When oxygen vacancy near the a-SiO<sub>2</sub>/a-InGaZnO<sub>4</sub> interface (model 2) (1.8 Å into the amorphous SiO2 from interface 1, total charge 0, reaction: Si-Si + NH3 → Si-NH2 + H-Si) is calculated with r2SCAN+rVV10 (remark: one path at one site in one model; may include a change elsewhere in the stack; more than one step, with one saddle converged; not checked against measurements), the transition-state energy relative to the isolated neutral site and gas-phase NH<sub>3</sub> is 0.09 eV.
We ran DFT-HSE06 on regular Ga–O bond near the interface between amorphous In<sub>3</sub>GaZn<sub>2</sub>O<sub>8</sub> and amorphous Al<sub>2</sub>O<sub>3</sub> on top of it (0.4 Å into the amorphous Al2O3 from interface 1, total charge 0, reaction: Ga-O + NH3 → Ga-NH2 + H-O) (remark: one path at one site in one model; a doubtful saddle; no saddle lies above both ends; not checked against measurements) and found that its transition-state energy relative to the isolated neutral site and gas-phase NH<sub>3</sub> is 1.96 eV.
When regular In–O bond near the interface between amorphous InGaZnO<sub>4</sub> and amorphous Al<sub>2</sub>O<sub>3</sub> on top of it (2.0 Å into the amorphous InGaZnO4 from interface 1, total charge 0, reaction: In-O + NH3 → In-NH2 + H-O) is calculated with DFT-r2SCAN (remark: one path at one site in one model; the bonds that change differ from those named; an end point may not be fully relaxed; more than one step, with one saddle converged; not checked against measurements), the transition-state energy relative to the isolated neutral site and gas-phase NH<sub>3</sub> is 1.02 eV.
When near-interface O vacancy in Si<sub>4</sub>O<sub>5</sub>N<sub>2</sub>/Si(001) (0.3 Å into the amorphous Si4O5N2 from interface 1, total charge 0, reaction: Si-Si + NH3 → Si-NH2 + H-Si) is calculated with RPBE (remark: one path at one site in one model; an end point may not be fully relaxed; more than one step, with one saddle converged; not checked against measurements), the transition-state energy relative to the isolated neutral site and gas-phase NH<sub>3</sub> is 2.50 eV.
When a regular Ga-O bond near the interface of amorphous HfO2 on amorphous InGa3Zn2O8 (2.2 Å into the amorphous InGa3Zn2O8 from interface 1, total charge 0, reaction: Ga-O + NH3 → Ga-NH2 + H-O) is calculated with r2SCAN+rVV10 (remark: one path at one site in one model; more than one step, with one saddle converged; not checked against measurements), the transition-state energy relative to the isolated neutral site and gas-phase NH<sub>3</sub> is 0.99 eV.
When a regular Si-Si bond near the interface of SiO2 on Si0.75Ge0.25(001) strained to Si (1.6 Å into the Si0.75Ge0.25 from interface 1, total charge 0, reaction: Si-Si + NH3 → Si-NH2 + H-Si) is calculated with HISS (remark: one path at one site in one model; the bonds that change differ from those named; not checked against measurements), the transition-state energy relative to the isolated neutral site and gas-phase NH<sub>3</sub> is 3.13 eV and the energy of the final state with respect to the neutral site plus free NH<sub>3</sub> is 1.23 eV.